{"compound": "cubic BiIrTi", "space_group": "F-43m, cubic", "method": "LDA", "remark": "doubtful", "mean electron effective mass [m_e]": 0.65}